We ran r²SCAN on Ti_Ni at the Σ3 (111)[11̄0] STGB in CsCl-type NiAl (Ni substitutional site, 1.2 Å off the boundary plane, 1 solute/0.57 nm²) (remark: not checked against measurements) and found that its ΔE_seg from a substitutional site in bulk NiAl (negative = attractive) is 0.03 eV.